Computed values

compound & symmetry & system & theory & remark & result \\
\hline
Si & - & Y$_{\mathrm{i}}$ center, overall spin moment 0 μB when the defect charge is +3, 1 μB when it is +2 & HISS & such values missed their lab check & full width at half maximum of the emission band at 0 K for electron capture at charge +3 0.11 eV; emission linewidth at 0 K for hole capture by the +2 charge state 0.12 eV \\
4H-SiC & P63mc & interstitial Ag, net spin 1 μB at charge +2 and 0 μB at charge +1, in a metastable form at charge +1 & DFT-HSE06 & such values missed their lab check & full width at half maximum of the emission band at 0 K for electron capture at charge +2 0.36 eV \\
quartz (SiO$_2$) & P3$_2$21 & P$_{\mathrm{Si}}$–V$_{\mathrm{O}}$, total magnetic moment 1 μB for q = +2 and 0 μB for q = +1, metastable configuration at q = +1 & HISS & such values missed their lab check & full width at half maximum of the emission band at 0 K for electron capture at charge +2 0.85 eV \\
monoclinic Ga$_2$O$_3$ & - & Ag$_{\mathrm{Ga}}$ center, 6-fold O-coordinated Ga site, mean distance 2.00 Å, total magnetic moment 2 μB for q = 0 and 1 μB for q = -1 & DD-r²SCAN & the host also self-traps holes; such values missed their lab check & emission linewidth at 0 K for hole capture by the -1 charge state 0.51 eV \\
diamond (C) & - & Ni$_{\mathrm{C}}$ center, overall spin moment 3 μB when the defect charge is -1, 2 μB when it is -2 & DD-r²SCAN & such values missed their lab check & emission linewidth at 0 K for hole capture by the -2 charge state 0.24 eV \\
AlN & - & Be$_{\mathrm{Al}}$–V$_{\mathrm{Al}}$, total magnetic moment 1 μB for q = +1 and 0 μB for q = 0, metastable configuration at q = +1 & HISS & the same atoms are lower as another defect; may be a broken-symmetry spin state; the spin is unsure; such values missed their lab check & full width at half maximum of the emission band at 0 K for electron capture at charge +1 0.52 eV \\
GaN & - & Cd$_{\mathrm{Ga}}$–V$_{\mathrm{N}}$, overall spin moment 0 μB when the defect charge is +2, 1 μB when it is +1 & DD-r²SCAN & one charge is never the lowest (negative U); such values missed their lab check & full width at half maximum of the emission band at 0 K for electron capture at charge +2 0.39 eV \\
zinc-blende InP & F-43m & vacancy of In, net spin 2 μB at charge -1 and 1 μB at charge -2 & HISS & the same atoms are lower as another defect; the spin is unsure; such values missed their lab check & full width at half maximum of the emission band at 0 K for electron capture at charge -1 0.19 eV \\
monoclinic HfO$_2$ & - & Au$_{\mathrm{Hf}}$ center, overall spin moment 0 μB when the defect charge is -3, 1 μB when it is -4 & DFT-HSE06 & it has rearranged away from the named sites; one charge is never the lowest (negative U); the host also self-traps holes; such values missed their lab check & emission linewidth at 0 K for hole capture by the -4 charge state 0.50 eV \\
beta-Si$_3$N$_4$ & - & Pd$_{\mathrm{Si}}$ center, overall spin moment 3 μB when the defect charge is -1, 2 μB when it is -2 & HISS & the spin is unsure; such values missed their lab check & full width at half maximum of the emission band at 0 K for electron capture at charge -1 0.49 eV; emission linewidth at 0 K for hole capture by the -2 charge state 0.49 eV \\
α-Al$_2$O$_3$ & - & Ru$_{\mathrm{i}}$ center, total magnetic moment 1 μB for q = +3 and 0 μB for q = +2, metastable configuration at q = +2 & HISS & such values missed their lab check & full width at half maximum of the emission band at 0 K for electron capture at charge +3 0.76 eV; emission linewidth at 0 K for hole capture by the +2 charge state 0.75 eV \\
Ge & - & C$_{\mathrm{Ge}}$–V$_{\mathrm{Ge}}$, overall spin moment 0 μB when the defect charge is 0, 1 μB when it is -1 & HISS & the spin is unsure; may be a broken-symmetry spin state; such values missed their lab check & emission linewidth at 0 K for hole capture by the -1 charge state 0.10 eV \\
monoclinic ZrO$_2$ & P2$_1$/c & Hg$_{\mathrm{Zr}}$ center, overall spin moment 1 μB when the defect charge is -1, 0 μB when it is -2 & HISS & one charge is never the lowest (negative U); such values missed their lab check & full width at half maximum of the emission band at 0 K for electron capture at charge -1 0.54 eV \\
ZnO & - & V$_{\mathrm{O}}$–V$_{\mathrm{O}}$, overall spin moment 1 μB when the defect charge is +1, 0 μB when it is 0 & DFT-HSE06 & one charge is never the lowest (negative U); the pair isn't bound at some charges; such values missed their lab check & emission linewidth at 0 K for hole capture by the 0 charge state 0.34 eV \\
zinc-blende SiGe & F-43m & interstitial vanadium (V, which isn't a vacancy), an ordered alloy, net spin 2 μB at charge +1 and 1 μB at charge 0, in a metastable form at charge +1 & DD-r²SCAN & the spin is unsure; such values missed their lab check & full width at half maximum of the emission band at 0 K for electron capture at charge +1 0.09 eV; emission linewidth at 0 K for hole capture by the 0 charge state 0.10 eV \\